Calculated properties

We ran WC on LaYAl2O6 (I-42m) (remark: doubtful: it includes the strain energy of another functional's geometry) and found that its ΔH_f is -3.37 eV atom⁻¹.